Crystal & Symmetry & Theory & Result & measured \\
\hline
orthorhombic barium silicide & - & r²SCAN+rVV10 & D_calc 3.70 g/cc; energy relative to competing phases -20 meV/atom; cohesion energy 4.42 eV atom⁻¹ & density = 3.68 g/cm³ (orthorhombic BaSi2 type) \\
V4Cr5 & I4/mmm & PBEsol & D_calc 7.23 g/cc; energy relative to competing phases 26 meV/atom; N(EF) 0.69 per eV per atom & - \\
PtGe2Si21O48 & C2 & r²SCAN & D_calc 3.00 g/cc; energy relative to competing phases 66 meV/atom; cohesion energy 6.20 eV atom⁻¹ & - \\
Cs2AsCl5 & I4mm & r²SCAN+rVV10 & D_calc 3.23 g/cc; energy relative to competing phases 36 meV/atom; cohesion energy 3.06 eV atom⁻¹ & - \\
Tl3SbO4 & P63 & r²SCAN+rVV10 & D_calc 7.78 g/cc; energy relative to competing phases 126 meV/atom; cohesion energy 3.71 eV atom⁻¹ & - \\
Y2SiTe & Cmcm & HSE06 & D_calc 5.50 g/cc; energy relative to competing phases 82 meV/atom & - \\
Zr4Ni3Ir & Pmm2 & r²SCAN & D_calc 8.90 g/cc; energy relative to competing phases 9 meV/atom; cohesion energy 6.06 eV atom⁻¹; N(EF) 0.67 per eV per atom & - \\
MgCo16Ru47 & Cm & r²SCAN & D_calc 11.58 g/cc; energy relative to competing phases 136 meV/atom; cohesion energy 5.70 eV atom⁻¹; N(EF) 0.93 per eV per atom & - \\
Dy4AsTe3 & Cmmm & r²SCAN+rVV10 & D_calc 8.36 g/cc; energy relative to competing phases 12 meV/atom; N(EF) 0.39 per eV per atom & - \\
W7Mo & Im-3m & r²SCAN & D_calc 18.06 g/cc; energy relative to competing phases 8 meV/atom; cohesion energy 7.67 eV atom⁻¹; N(EF) 0.38 per eV per atom & - \\
silver tetrathioarsenate & Pmn21 & r²SCAN & D_calc 4.84 g/cc; energy relative to competing phases -2 meV/atom; cohesion energy 3.06 eV atom⁻¹ & - \\
Pr3Ni6Si2 & Im-3m & r²SCAN & D_calc 7.75 g/cc; energy relative to competing phases 53 meV/atom; N(EF) 0.41 per eV per atom & - \\